Calculated properties

1. F₁₂Hg₃Na₂ (space group C2/m): r2SCAN meta-GGA ΔHf -1.60 eV atom⁻¹